Within DFT (LDA), PdSnS in Pca21 (remark: doubtful: the gap is so narrow that the bands may be crossed or inverted) is found to have a calculated bandgap energy of 0.06 eV.